Simulation summary

Nb dopant on the Ga sublattice at the (10-10)-plane 180° domain wall in wurtzite GaN, the zigzag inversion boundary IDB*, charge +2, one defect per 99 Å² of wall, wall moving held flat
functional: LDA on r2SCAN+rVV10 geometries
remark: not checked against measurements
total barrier to moving the same area of domain wall with no defect present: 3.459 eV

F in place of O at the 180° domain wall on (100) in tetragonal PbTiO3, with a and b clamped to SrTiO3, charge +1, defect at (0.5, 0.5, 0) of the non-polar parent's cell, one defect per 65 Å² of wall, wall moving held flat
functional: r2SCAN+rVV10
remark: not checked against measurements
total barrier to moving the same area of domain wall with no defect present: 0.317 eV

La in place of Hf at the 180° domain wall on (100) in polar orthorhombic (Pca21) Hf0.5Zr0.5O2, with the tetragonal pattern kept and the polar layers in register, cations ordered in planes that alternate along c, charge -1, defect at (0, 0, 0) of the non-polar parent's cell, one defect per 51 Å² of wall, wall moving with oxygen staying in its cation tetrahedron
functional: PBEsol on r2SCAN+rVV10 geometries
remark: not checked against measurements; depends on the cell's width
total barrier to moving the same area of domain wall with no defect present: 0.294 eV

Si dopant on the Al sublattice at the (10-10)-plane 180° domain wall in wurtzite AlN, the zigzag inversion boundary IDB*, charge +1, one defect per 93 Å² of wall, wall moving held flat
functional: r2SCAN on r2SCAN+rVV10 geometries
remark: not checked against measurements
total barrier to moving the same area of domain wall with no defect present: 3.110 eV

substitutional gadolinium at the Hf site in the 180° polarization domain wall lying on (100) in Pca2_1 HfO2, with the tetragonal pattern kept and the polar layers in register, charge -1, defect at (0, 0, 0) of the non-polar parent's cell, one defect per 51 Å² of wall, wall moving with oxygen staying in its cation tetrahedron
functional: HSE06 on r2SCAN+rVV10 geometries
remark: not checked against measurements; depends on the cell's width
total barrier to moving the same area of domain wall with no defect present: 0.337 eV

Si replacing a host Hf atom at the head-to-tail 90° domain wall lying in the (011) plane of orthorhombic Hf0.5Zr0.5O2 (Pca2_1, No. 29), a twin that exchanges b and c, by the operation (a,c,b), cations ordered in planes that alternate along a, charge 0, defect at (0, 0, 0) of the non-polar parent's cell, one defect per 75 Å² of wall, wall moving with oxygen staying in its cation tetrahedron
functional: HSE06 on r2SCAN+rVV10 geometries
remark: not checked against measurements
total barrier to moving the same area of domain wall with no defect present: 0.041 eV

Al_Hf–V_O pair at the 180° domain wall lying in the (010) plane of the polar o-phase (Pca2₁) of HfO2, with the tetragonal pattern reversed and the polar layers in register, which is locally Pbca, charge +1, defect at (0, 0, 0) and (-0.25, -0.25, 0.25) of the non-polar parent's cell, 3-fold O site, one defect per 53 Å² of wall, wall moving with oxygen crossing the cation plane
functional: r2SCAN on r2SCAN+rVV10 geometries
remark: not checked against measurements
total barrier to moving the same area of domain wall with no defect present: 0.856 eV

Ta in place of Hf paired with N in place of O at the 180° domain wall on (010) in polar orthorhombic (Pca21) Hf0.5Zr0.5O2, with the tetragonal pattern kept and the polar layers in register, cations ordered in planes that alternate along c, charge 0, defect at (0, 0, 0) and (0.25, -0.25, 0.25) of the non-polar parent's cell, 3-fold O site, one defect per 53 Å² of wall, wall moving with oxygen staying in its cation tetrahedron
functional: HSE06 on r2SCAN+rVV10 geometries
remark: not checked against measurements
total barrier to moving the same area of domain wall with no defect present: 0.145 eV

Y_Hf–V_O pair at the 180° domain wall lying in the (010) plane of the polar o-phase (Pca2₁) of HfO2, with the tetragonal pattern reversed and the polar layers in register, which is locally Pbca, charge +1, defect at (0, 0, 0) and (0.25, -0.25, -0.25) of the non-polar parent's cell, 3-fold O site, one defect per 53 Å² of wall, wall moving with oxygen crossing the cation plane
functional: r2SCAN on r2SCAN+rVV10 geometries
remark: not checked against measurements
total barrier to moving the same area of domain wall with no defect present: 0.856 eV

wurtzite GaN with Sc on an Ga site and O on an N site, paired, at the 180° domain wall on (10-10), the zigzag inversion boundary IDB*, charge +1, defect at (0.333, 0.667, 0) and (-0.333, 0.333, 0) of the non-polar parent's cell, one defect per 99 Å² of wall, wall moving held flat
functional: LDA on r2SCAN+rVV10 geometries
remark: not checked against measurements
total barrier to moving the same area of domain wall with no defect present: 3.459 eV

Y in place of Zr paired with a vacancy of O at the 180° domain wall on (010) in polar orthorhombic (Pca21) ZrO2, with the tetragonal pattern reversed and the polar layers in register, which is locally Pbca, charge +1, defect at (0, 0, 0) and (0.25, -0.25, -0.25) of the non-polar parent's cell, 3-fold O site, one defect per 54 Å² of wall, wall moving with oxygen crossing the cation plane
functional: PBEsol on r2SCAN+rVV10 geometries
remark: not checked against measurements
total barrier to moving the same area of domain wall with no defect present: 0.650 eV

Al_Zr–V_O pair at the 180° domain wall lying in the (010) plane of the polar o-phase (Pca2₁) of ZrO2, with the tetragonal pattern reversed and the polar layers in register, which is locally Pbca, charge +1, defect at (0, 0, 0) and (0.25, -0.25, -0.25) of the non-polar parent's cell, 3-fold O site, one defect per 54 Å² of wall, wall moving with oxygen crossing the cation plane
functional: LDA on r2SCAN+rVV10 geometries
remark: not checked against measurements
total barrier to moving the same area of domain wall with no defect present: 0.690 eV